Computed values

Within vdW-DF, Li4MgHg2Ge (R3m) (remark: doubtful: it includes the strain energy of another functional's geometry) is found to have a formation energy of -0.33 eV/atom.